Calculated properties

Q: What does r2SCAN+rVV10 give for Na3Cu3SeS2 (space group Cmcm)?
A: The volumetric mass density is 3.40 g cm⁻³, the energy above the lowest-energy combination of other phases is 109 meV/atom and the cohesive energy (E_coh) is 3.42 eV per atom.

Q: What does r2SCAN give for ScGaTi4Nb2O16 (space group P2)?
A: The volumetric mass density is 4.84 g cm⁻³, the energy above the lowest-energy combination of other phases is 23 meV/atom and the cohesive energy (E_coh) is 6.62 eV per atom.

Task: estimate the r2SCAN result for CoCuHf2Sn2 (space group I-42d).
Answer: volumetric mass density 10.44 g cm⁻³, energy above the lowest-energy combination of other phases -70 meV/atom and cohesive energy (E_coh) 5.09 eV per atom

Q: What does r2SCAN give for ordered Ga0.5Al0.5F3 (space group Imma)?
A: The volumetric mass density is 2.94 g cm⁻³, the energy above the lowest-energy combination of other phases is 20 meV/atom and the cohesive energy (E_coh) is 4.83 eV per atom.

Task: estimate the r2SCAN result for Ni2Pm5 (space group C2/c).
Answer: volumetric mass density 7.39 g cm⁻³, energy above the lowest-energy combination of other phases -2 meV/atom and DOS at the Fermi level 0.99 per eV per atom

Q: What does r2SCAN give for ordered Mg0.25Zn0.75Sb (space group P21)?
A: The volumetric mass density is 5.78 g cm⁻³, the energy above the lowest-energy combination of other phases is 32 meV/atom and the cohesive energy (E_coh) is 2.18 eV per atom.

Q: What does r2SCAN+rVV10 give for 1T-nickel ditelluride?
A: The volumetric mass density is 7.68 g cm⁻³, the cohesive energy (E_coh) is 3.55 eV per atom and the DOS at the Fermi level is 0.516 per eV per atom.
When it is measured, the density is 7.575 g/cm³ (hexagonal, 300 K).

Task: estimate the r2SCAN result for Ba2Cs2F24Ga4Mg7 (space group Fd-3m).
Answer: volumetric mass density 4.38 g cm⁻³, energy above the lowest-energy combination of other phases 136 meV/atom and cohesive energy (E_coh) 4.58 eV per atom

Task: estimate the r2SCAN+rVV10 result for BeMg2Se2Te (space group P3m1).
Answer: volumetric mass density 3.81 g cm⁻³, energy above the lowest-energy combination of other phases 45 meV/atom and cohesive energy (E_coh) 3.67 eV per atom

Task: estimate the r2SCAN+rVV10 result for BaGe2 (space group Pnma).
Answer: volumetric mass density 5.22 g cm⁻³, energy above the lowest-energy combination of other phases -48 meV/atom and cohesive energy (E_coh) 4.09 eV per atom
Experimentally, BaGe2 (Pnma) has a density of 5.14 g/cm³ (orthorhombic BaSi2 type).

Q: What does PBEsol give for Ag3MgY4 (space group Im-3m)?
A: The volumetric mass density is 6.17 g cm⁻³, the energy above the lowest-energy combination of other phases is 25 meV/atom and the DOS at the Fermi level is 0.75 per eV per atom.

Task: estimate the r2SCAN result for CaV4O11 (space group C2/m).
Answer: volumetric mass density 2.96 g cm⁻³, energy above the lowest-energy combination of other phases 24 meV/atom and cohesive energy (E_coh) 5.90 eV per atom

Task: estimate the r2SCAN+rVV10 result for PoTe (space group P3221).
Answer: volumetric mass density 7.81 g cm⁻³, energy above the lowest-energy combination of other phases -13 meV/atom and cohesive energy (E_coh) 2.50 eV per atom

Task: estimate the r2SCAN result for B8Be2Ti5 (space group P2/m).
Answer: volumetric mass density 4.25 g cm⁻³, energy above the lowest-energy combination of other phases 29 meV/atom, cohesive energy (E_coh) 6.27 eV per atom and DOS at the Fermi level 0.23 per eV per atom

Task: estimate the rev-vdW-DF2 result for IrSi2 (space group Cmce).
Answer: volumetric mass density 9.13 g cm⁻³, energy above the lowest-energy combination of other phases 153 meV/atom and DOS at the Fermi level 0.47 per eV per atom

Q: What does r2SCAN+rVV10 give for Ho4Sb3 (space group I-43d)?
A: The volumetric mass density is 9.06 g cm⁻³, the energy above the lowest-energy combination of other phases is 42 meV/atom and the DOS at the Fermi level is 0.92 per eV per atom.